DFT results

formula & case & theory & remark & segregation energy from a substitutional site in bulk W (negative if bound) (most stable site) [eV] \\
\hline
sulfur at the [1$\bar{1}$0] tilt Σ3 (112) symmetric coincidence-site-lattice grain boundary in BCC W & one solute atom per 0.74 nm² & PBEsol & the same calculation in r2SCAN missed its lab check & -0.55 \\